Computed values

We ran DFT-HSE06 on the B(i) defect in baddeleyite-type HfO2 (total magnetic moment 0 μB for q = -1 and 1 μB for q = -2) (remark: one charge is never the lowest (negative U)) and found that its mass-weighted structural difference ΔQ = (Σ mi ΔR_i²)^½ between charge states -1 and -2 is 3.47 amu^½ Å and its max. atomic displacement, -1/-2 is 0.40 Å.